Calculated properties

At the DFT (r2SCAN) level, an O atom (bonded to 2 In and 1 Ga; 3.27 Å from the defect) at interstitial H (charge -1; as H on metal; nearest metals Zn at 1.7 Å, Zn at 1.8 Å, Ga at 3.3 Å, In at 3.5 Å and In at 3.6 Å) in a-InGaZnO<sub>4</sub> (low density, 5.24 g/cc) (remark: not checked against measurements; a learned potential made the glass; usually not the lowest form at this charge; includes a lasting rearrangement of the glass; without the cell's charged background, about 0.2 eV higher per unit of positive charge; with the core hole its sign may differ) shows an initial-state O 1s binding energy relative to the average for oxygen in the defect-free film of 0.16 eV and an initial-state chemical shift of the O 1s XPS binding energy from the same atom's defect-free value of 0.39 eV.

According to HSE06-D3(BJ)//r2SCAN+rVV10 with a ωB97M-V cluster correction, the etch step (*O)2SiF2 + HCl(g) + H2O(g) → (*O)SiClF2 + *OH + H2O(g) (HCl breaking the Si-O back bond, with H2O as the proton's relay) on α-quartz SiO2(0001) with 9.7 geminal silanols per nm² (1.44 nm² cell) (remark: r2SCAN+rVV10 missed its lab check on barriers; a higher saddle may lie on the way; the saddle covers only a later part of the step) has a transition state energy E<sub>TS</sub> referenced to the free reactants of 0.65 eV.